DFT results

[HSE06 hybrid DFT] Tl2HgSnTe4 (I-42m): computed energy gap = 0.76 eV
[r²SCAN+rVV10] Au3LiS2 (#166): D_calc = 7.88 g/cc, energy relative to competing phases = 76 meV/atom, cohesive energy E_c = 3.55 eV/atom
[r2SCAN meta-GGA] Sn2Ba (#164): net magnetic moment μ = 0.00 μ_B/atom
[r2SCAN meta-GGA] Ca2I2O7 (#12): mean atomic volume = 17.4 Å3/atom
[r²SCAN+U] MoFe4Ra3O12 (#5): maximum local moment m_max = 3.66 Bohr magnetons, saturation magnetisation μ_0M_s = 0.00 T, FM stabilisation energy against the most favourable competing order = -321 meV per magnetic atom
[HSEsol] ZnAg2Cl4 (#121): net magnetic moment μ = 0.00 μ_B/atom
[r²SCAN+U+rVV10] Mn4NBr5 (I-4): D_calc = 3.92 g/cc, energy relative to competing phases = 144 meV/atom
[r2SCAN meta-GGA] CaP4 (P21/c): net magnetic moment μ = 0.00 μ_B/atom
[r²SCAN+rVV10] Tl2CN2 (P-3m1): D_calc = 7.25 g/cc, cohesive energy E_c = 4.31 eV/atom
[r²SCAN+D4] yttrium oxide iodide (#129): mean atomic volume = 23.9 Å3/atom
[r²SCAN+rVV10] SbClF2 (Ama2): mean atomic volume = 21.2 Å3/atom
[GGA-PBE] Ga2FeSiO6 (#2): maximum local moment m_max = 3.36 Bohr magnetons, saturation magnetisation μ_0M_s = 0.00 T, absolute DOS spin polarization at E_F = 0.0 %, FM stabilisation energy against the most favourable competing order = -9 meV per magnetic atom
[r2SCAN meta-GGA] Os5MoSi4 (#123): heat of formation = -0.27 eV/atom
[HSE06 hybrid DFT] Ca2MnO5H3 (#2): heat of formation = -2.02 eV/atom
[r2SCAN meta-GGA] Rh2NiCuTe2 (#115): heat of formation = -0.01 eV/atom
[r²SCAN+U] Fe2Mn2O5 (#63): D_calc = 5.37 g/cc, energy relative to competing phases = 55 meV/atom